MgZnGaAl3O8 [R3m], +0.8% biaxial strain in the (0001) plane by HSE06@PBE -> calculated band-gap energy 5.7 eV
Ta3VO8 [P2/m], +2% biaxial strain in the (001) plane by r²SCAN (remark: doubtful: the cell isn't fully relaxed) -> total magnetic moment per atom 0.3 μB/atom